Computed values

Calculations on an O atom (in C9H21O3Ti; bonded to C and Ti; accepting an H bond from O; one of 3 alike) of the adsorbed product of the step O-H* + Ti(OiPr)4 → O-Ti(OiPr)3* + iPrOH on α-Al$_{2}$O$_{3}$ (0001) (hydroxylated, bridging OH: 15.3 nm⁻²) (surface coverage 0.73 nm⁻²) with r²SCAN on r²SCAN+rVV10 geometries (remark: the product may have lower forms) yield a Bader charge of O (ground state) of -1.18 e, a Bader charge of O (with the core hole, counting its charge) of -0.71 e, an adsorbate's gain of Bader electrons with the core hole (which overstates the charge transfer) of 0.20 and a range of the initial-state O 1s shifts over the like atoms (highest less lowest) of 0.28 eV.
Calculations on a surface O atom (bonded to 3 Mo, and to In of the adsorbate; level with the adsorbate-free surface's top heavy atom) beside intact adsorbed InMe3 on Mo(110)-(2×1) with 0.5 ML of O in threefold hollow sites (surface coverage 0.89 nm⁻²) with r²SCAN on r²SCAN+rVV10 geometries (remark: at best metastable, as a reacted form is lower) yield a Bader charge of O (ground state) of -1.16 e and a Bader charge of O (with the core hole, counting its charge) of -0.80 e.
With r2SCAN, we obtain for a defect pair of the O self-interstitial and Si replacing Hf in HfZrO$_{4}$ (Pc, no. 7) (polar orthorhombic phase, Hf and Zr in alternate (001) planes, charge +2, on the O site with 2 Hf at 2.13 to 2.25 Å and 2 Zr at 2.13 to 2.26 Å, atom: O with 1 O at 1.48 Å, 1 Hf at 2.06 Å and 1 Zr at 2.21 Å, part of the defect) a Bader charge of O (ground state) of -0.68 e.
With r2SCAN, we obtain for Mg on Si's site next to P on Si's site in α-quartz SiO2 (P3221) (charge -1) a Bader charge of O (one atom 3.0 Å from the defect's centre) of -1.58 e, a Bader charge of O (one atom 3.1 Å from the defect's centre) of -1.61 e, a Bader charge of Si (one atom 3.4 Å from the defect's centre) of 3.23 e, a Bader charge of Si (one atom 3.5 Å from the defect's centre) of 3.20 e, a Bader charge of Si (one atom 3.8 Å from the defect's centre) of 3.23 e and a Bader charge of Si (one atom 3.9 Å from the defect's centre) of 3.21 e.
Calculations on In replacing Zn in wurtzite ZnO (P6$_{3}$mc, no. 186) (q = +1) with r2SCAN yield a Bader charge of O (mean over 4 atoms 2.1 Å from the defect's centre) of -1.26 e, a Bader charge of O (one atom 3.1 Å from the defect's centre) of -1.28 e and a Bader charge of Zn (mean over 10 atoms 3.3 Å from the defect's centre) of 1.27 e.
With r²SCAN on r²SCAN+rVV10 geometries, we obtain for an O atom (in ClMoO2; bonded to Mo, and to Ru of the surface; one of 2 alike) of the adsorbed product of the step MoO2Cl2 → MoO2Cl* + Cl* on bare Ru(0001) (coverage 0.99 per nm²) (remark: the product may have lower forms) a Bader charge of O (ground state) of -0.89 e, a Bader charge of O (with the core hole, counting its charge) of -0.64 e and an adsorbate's gain of Bader electrons with the core hole (which overstates the charge transfer) of 0.84.
Calculations on Ti replacing Si in sinoite (Si$_{2}$N$_{2}$O) (q = 0) with r2SCAN yield a Bader charge of O (one atom 1.8 Å from the defect's centre) of -1.40 e, a Bader charge of N (mean over 3 atoms 1.9 Å from the defect's centre) of -2.05 e, a Bader charge of Si (mean over 4 atoms 3.0 Å from the defect's centre) of 3.13 e, a Bader charge of Si (one atom 3.1 Å from the defect's centre) of 3.13 e, a Bader charge of N (mean over 2 atoms 3.2 Å from the defect's centre) of -2.31 e and a Bader charge of Si (mean over 2 atoms 3.2 Å from the defect's centre) of 3.12 e.
With r²SCAN on r²SCAN+rVV10 geometries, we obtain for a surface O atom (bonded to 2 Hf, and to O of the adsorbate; 2.2 Å below the adsorbate-free surface's top heavy atom) beside adsorbed atomic O on amorphous HfO2 with 6.7 OH per nm² (coverage 0.84 per nm²) (remark: one small patch, and a learned potential made the glass; a bond of the surface opens; less sure, as electrons probably drifted into a level that the hole pulls down) a Bader charge of O (with the core hole, counting its charge) of -0.40 e.